DFT results

Calculations on the (010) surface of URuB4 (space group Cmmm) (14.0 Å film) with HSE yield a work function of 3.29 eV.